Simulation summary

## V_O near the m-ZrO2(001)/a-SiO2 interface, z = 0.6 Å into a-SiO2 (z = 0 at interface 2), bonding neighbors: 1 Si, 1 Zr
HISS results
remark: one site in one model; a metastable level in HSE06; not converged with the cell's size; the same calculation in HSE06 missed its lab check
(+2/+1) charge transition level above the VBM of monoclinic ZrO2: 4.79 eV